We ran DFT-r2SCAN on cubic Fe2NbZr [No. 225] and found that its mean atomic volume is 15 Å3/atom.

We ran DFT-r2SCAN on tetragonal Zn5Ag2Cu [No. 139] and found that its mean atomic volume is 14 Å3/atom.